First-principles data

Formula, Case, Theory, e²qQ/h for ⁶⁹Ga [MHz], Spin-up minus spin-down electron count in the atom's Voronoi cell [electrons]
GaN (gallium nitride), "complex of a substitutional fluorine impurity at the nitrogen site and a substitutional iron impurity at the gallium site (F_N–Fe_Ga), charge +2, spin 5/2, about Cs symmetry, nucleus: Ga with 4 N at 1.94 to 1.95 Å, 3.23 Å from the atom with the most spin", DD-PBE0 on HSE06 geometries, -6.52, 0.015